First-principles data

Task: estimate the PBEsol, quasi-harmonic to first order result for YRhP [P63/mmc].
Answer: mean Grüneisen parameter at 300 K by PBEsol 1.38, thermal pressure coefficient at 300 K by PBEsol 2.99 MPa/K, thermal expansion along a at 300 K by PBEsol 6.0 10⁻⁶/K, thermal expansion along b at 300 K by PBEsol 6.0 10⁻⁶/K and thermal expansion along c at 300 K by PBEsol 12.0 10⁻⁶/K